formula; space group; system; theory; remark; result
ruthenium; P6_3/mmc; ruthenium vacancy at a coherent twin boundary with (10-12) as the twin plane; DFT (r2SCAN); "not checked against measurements; the reference site may not be converged"; ΔE_seg (smaller-volume site in the fault plane, negative = segregation favored) -1.126 eV
silicon; Fd-3m; selenium replacing silicon at the intrinsic stacking fault on the (111) plane, defect charge of 0; r²SCAN (VASP); not checked against measurements; "E_seg at the site nearest the fault plane, negative for binding -0.178 eV; Δγ per 1% of sites (dilute random solution estimate) -2.8 mJ/m²"
gallium arsenide; F-43m; substitutional Sc on the Ga site at the (111) extrinsic stacking fault, defect charge of 0; PBEsol on rescaled r²SCAN geometries (VASP); not checked against measurements; E_seg at the site nearest the fault plane, negative for binding -0.070 eV
platinum; Fm-3m; Sc_Pt at the (111) CTB; PBEsol on r²SCAN geometries; not checked against measurements; "E_seg at the site nearest the fault plane, negative for binding -0.015 eV; segregation energy at the lowest-energy site near the fault (negative = bound) -0.087 eV"
gallium antimonide; F-43m; Zr_Ga at the (110) APB, defect charge of +1; PBEsol on rescaled r²SCAN geometries (VASP); not checked against measurements; "E_seg at the site nearest the fault plane, negative for binding 0.463 eV; segregation energy at the lowest-energy site near the fault (negative = bound) -0.028 eV"
rhodium; Fm-3m; rhodium vacancy at a coherent twin boundary with (111) as the twin plane; RPBE on r²SCAN geometries; not checked against measurements; E_seg at the site nearest the fault plane, negative for binding -0.130 eV
silver; Fm-3m; P substituting for Ag at the unstable stacking fault for 1/6[11-2] slip on (111); DFT (r2SCAN); not checked against measurements; "E_seg at the site nearest the fault plane, negative for binding -0.064 eV; Δγ per 1% of sites (dilute random solution estimate) -2.9 mJ/m²"
tungsten; Im-3m; Pt substituting for W at the unstable stacking fault for 1/2[1-11] slip on (110); DFT (r2SCAN); "not checked against measurements; the reference site may not be converged"; "E_seg at the site nearest the fault plane, negative for binding -1.291 eV; Δγ per 1% of sites (dilute random solution estimate) -73.7 mJ/m²"
aluminum arsenide; F-43m; Zn_Al at the (110) APB, after a lateral shift from the ideal structure, charge state -1; DFT (r2SCAN); "not checked against measurements; the reference site may not be converged"; "E_seg at the site nearest the fault plane, negative for binding 0.060 eV; segregation energy at the lowest-energy site near the fault (negative = bound) -0.059 eV"
silicon carbide; P6_3mc; one Al atom replacing Si at a (6,2) stacking fault (double Shockley type) on the (0001) plane, 4H, Zhdanov sequence towards the Si face, q = -1; PBEsol on rescaled r²SCAN geometries (VASP); "not checked against measurements; uncertain by about 0.01 eV from the potential step across the fault"; "segregation energy (on the site nearest the fault plane, negative if bound, from the bulk's hexagonal site, from the side of the polar fault on which the guest's energy is lower) 0.215 eV; segregation energy (on the lowest site near the fault, negative if bound, from the bulk's hexagonal site, from the side of the polar fault on which the guest's energy is lower) 0.078 eV"
aluminum nitride; P6_3mc; C substituting for Al at the I2 intrinsic stacking fault on (0001), defect charge of +1; HSE06 on r²SCAN geometries; not checked against measurements; "dopant segregation energy at the site closest to the fault plane, taken from the side of the polar fault with the lower dopant energy, negative values meaning segregation is favored 0.416 eV; minimum segregation energy over sites near the planar fault, for the side of the polar fault on which the defect has the lower energy, negative if bound to the fault 0.011 eV"
iridium; Fm-3m; Se_Ir at the (111) CTB; DFT (r2SCAN); "not checked against measurements; a lower structure may be missing"; E_seg at the site nearest the fault plane, negative for binding -0.180 eV
gallium nitride; P6_3mc; Zn substituting for Ga at the I2 intrinsic stacking fault on (0001), defect charge of -1; PBEsol on r²SCAN geometries; not checked against measurements; "dopant segregation energy at the site closest to the fault plane, taken from the side of the polar fault with the lower dopant energy, negative values meaning segregation is favored 0.076 eV; minimum segregation energy over sites near the planar fault, for the side of the polar fault on which the defect has the lower energy, negative if bound to the fault 0.006 eV"
substitutional O at the Co site 0.9 Å below the Co/Si-terminated CoSi(100) surface; -; O does not stay on-site when relaxed; RPBE on rescaled rev-vdW-DF2 geometries; the same calculation in rev-vdW-DF2 missed its lab check on pure metals; ΔE_seg (this site minus the equivalent site at 4.3 Å depth) -2.53 eV
gold; Fm-3m; indium replacing gold at the intrinsic stacking fault on the (111) plane; PBEsol on rescaled r²SCAN geometries (VASP); not checked against measurements; E_seg at the site nearest the fault plane, negative for binding -0.094 eV
GaP; F-43m; Ti on Ga's site at the coherent twin boundary on (111), a rotation twin, charge +1; HSE06 on r²SCAN geometries (VASP); "not checked against measurements; uncertain by about 0.005 eV from the potential step across the fault"; dopant segregation energy at the site closest to the fault plane, taken from the side of the polar fault with the lower dopant energy, negative values meaning segregation is favored -0.043 eV
copper; Fm-3m; W substituting for Cu at the unstable stacking fault for 1/2[1-10] slip on (110); DFT (r2SCAN); not checked against measurements; "E_seg at the site nearest the fault plane, negative for binding 0.161 eV; segregation energy at the lowest-energy site near the fault (negative = bound) -0.074 eV"
aluminum; Fm-3m; Bi on Al's site at the coherent twin boundary on (111); PBEsol on rescaled r²SCAN geometries (VASP); not checked against measurements; E_seg at the site nearest the fault plane, negative for binding -0.126 eV
Al3Sc; Pm-3m; Co on Sc's site at the antiphase boundary on (111), with a shift of 1/2[1-10]; DFT (r2SCAN); "not checked against measurements; the reference site may not be converged; a lower structure may be missing"; "E_seg at the site nearest the fault plane, negative for binding -0.678 eV; Δγ per 1% of sites (dilute random solution estimate) -7.7 mJ/m²"
ruthenium aluminide; Pm-3m; Ge_Al at the (112) APB, displacement vector 1/2[11-1], after lateral displacement from the ideal structure; RPBE on r²SCAN geometries; not checked against measurements; E_seg at the site nearest the fault plane, negative for binding 0.067 eV
zinc oxide; P6_3mc; substitutional Sb on the O site at the (10-10) IDB*, defect charge of -1; PBEsol on r²SCAN geometries; not checked against measurements; "E_seg at the site nearest the fault plane, negative for binding 0.091 eV; segregation energy at the lowest-energy site near the fault (negative = bound) -0.047 eV"
Ge in place of one Ir atom 0.6 Å below the Si-terminated IrSi(011) surface; -; axes b < a < c, Ge relaxes off the site; rev-vdW-DF2; "this method missed its lab check on pure metals; metastable, as the impurity lies lower away from the site; reference state: a whole plane shifted sideways, so it may depend on the slab's size"; ΔE_seg (this site minus the equivalent site at 3.5 Å depth) -1.29 eV
Ga in place of one Mo atom 1.4 Å below the Mo(100) surface; -; -; rev-vdW-DF2; "this method missed its lab check on pure metals; reference state: run without spin, though it may be magnetic"; ΔE_seg (this site minus the equivalent site at 4.6 Å depth) 0.07 eV
C in place of one N atom in the top plane of the N-terminated ε-TaN(10-11) surface; -; -; RPBE on rescaled rev-vdW-DF2 geometries; "the same calculation in rev-vdW-DF2 missed its lab check on pure metals; reference state: run without spin, though it may be magnetic"; ΔE_seg (this site minus the equivalent site at 4.8 Å depth) 0.97 eV
germanium; P6_3/mmc; Pb-on-Ge substitutional defect at the (0001)-plane I3 (T2) SF, defect charge of 0; PBEsol on rescaled r²SCAN geometries (VASP); not checked against measurements; E_seg at the site nearest the fault plane, negative for binding -0.002 eV
indium phosphide; F-43m; silicon replacing phosphorus at the intrinsic stacking fault on the (111) plane, defect charge of -1; HSE06 on r²SCAN geometries (VASP); "not checked against measurements; uncertain by about 0.005 eV from the potential step across the fault"; "dopant segregation energy at the site closest to the fault plane, taken from the side of the polar fault with the lower dopant energy, negative values meaning segregation is favored 0.028 eV; minimum segregation energy over sites near the planar fault, for the side of the polar fault on which the defect has the lower energy, negative if bound to the fault 0.004 eV"
hafnium; P6_3/mmc; helium interstitial at the I_2 intrinsic stacking fault on the (0001) plane; PBEsol on r²SCAN geometries; not checked against measurements; E_seg at the most favorable fault site, negative for attraction to the fault -0.304 eV